The (110) surface of SrO2 [Immm] was studied in r2SCAN, where its surface formation energy equals 0.5 J/m^2.
V3Zn [Cmmm] was studied in r2SCAN, where its E_f equals 0.0 eV atom⁻¹.
The (230) surface plane of orthorhombic ZnAg2GeSe2S2 [Pmn2_1, no. 31] was studied in r2SCAN (remark: perhaps lowered by a distortion), where its surface formation energy equals 0.3 J/m^2.
tetragonal tin sulfide Sn4S5 [I4/m, no. 87] was studied in r2SCAN+rVV10, where its current spin polarization P (majority minus minority) equals 0.00 %, its r.m.s. velocity on the Fermi surface equals 5.43 10⁵ m/s, its lowest plasma frequency ωp along any direction equals 3.16 eV, its ρλ equals 23.5 10⁻¹⁶ Ω m², its resistivity times electron mean free path along the axis where the product is smallest equals 18.4 10⁻¹⁶ Ω m² and its worst-axis ρλ product equals 27.4 10⁻¹⁶ Ω m².
Within r2SCAN, Ca5Ni2As [I4/mcm] is found to have a shear modulus of 22 GPa and a Young's modulus E of 56 GPa.
orthorhombic Bi2O5B [Cmc2_1, no. 36] was studied in r2SCAN, where its B0 equals 84 GPa.
Pr3SbTe2 [C2/m] was studied in r2SCAN+rVV10, where its volumetric mass density equals 6.75 g/cm^3, its decomposition energy (negative if stable) equals -4 meV/atom and its density of states at the Fermi level equals 0.49 per eV per atom.
orthorhombic praseodymium chromium selenide PrCrSe3 [Pnma, no. 62] was studied in r2SCAN+rVV10 (remark: 4f moments left out), where its largest site-resolved magnetic moment equals 2.88 Bohr magnetons, its saturation magnetisation μ_0M_s equals 0.00 T and its E(lowest non-FM order) − E(FM) equals -11 meV per magnetic atom.
The (0001) surface plane of rhombohedral lutetium tungsten oxide Lu6WO12 [R-3, no. 148] was studied in r2SCAN, where its ionization potential (IP) equals 6.1 eV.
rhombohedral strontium calcium vanadium oxide SrCa2V2O8 [R-3, no. 148] was studied in r2SCAN+U, where its four-phonon contribution to the total scattering rate of heat-carrying phonons at 300 K (BTE, r2SCAN+U) equals 25.8 %.
Within r2SCAN+DMFT at 600 K with a fixed double counting, VFeCo4Ga2 [P4/mmm] (double counting: fixed, bands: r2scan, kelvin: 600) is found to have a change in resistivity ρ on lowering the assumed scattering rate from Γ to Γ/10 of 18 %, a DMFT power factor in the paramagnetic state at 600 K of 5.8 μW/(cm K²) and an electronic thermal conductivity κe in the paramagnetic state at 600 K from DMFT of 8.2 W m⁻¹ K⁻¹.
Within r2SCAN, monoclinic hafnium nitride Hf4N3 [C2/m, no. 12] is found to have a current spin polarization P (majority minus minority) of 0.00 %, a lowest plasma frequency ωp along any direction of 3.43 eV, a highest Drude plasma frequency along any direction of 4.45 eV, a ρλ of 15.3 10⁻¹⁶ Ω m², a resistivity times electron mean free path along the axis where the product is smallest of 12.9 10⁻¹⁶ Ω m² and a worst-axis ρλ product of 20.8 10⁻¹⁶ Ω m².
Within HSE06, orthorhombic Ag2SiTe2Se [Cmc2_1, no. 36] is found to have a calculated VBM–CBM gap of 1.1 eV.
tetragonal Zn2GeS4 [I-42m, no. 121] was studied in B3LYP, where its εs equals 8.
CaRhIn [Pnma] was studied in r2SCAN, where its E_f equals -0.6 eV atom⁻¹.
monoclinic indium ruthenium oxide InRuO4 [P2_1/c, no. 14] was studied in r2SCAN, where its shear modulus equals 82 GPa and its Young's modulus E equals 218 GPa.